Calculated properties

According to DFT-r2SCAN, monoclinic NbCuO₃ (No. 12) (+0.5% [001] uniaxial strain) has a strain-induced change in total energy of 0.010 meV atom⁻¹ and a stress along the uniaxial loading direction (positive for tension) of 0.396 GPa.